1. Pmc21 InGaN2(100) [wurtzite (11-20)] on Fm-3m CaS(100): r2SCAN+rVV10 interface separation energy 1.95 J m-2, shortest interfacial contact distance 2.36 Å, interfacial dipole 0.906 eV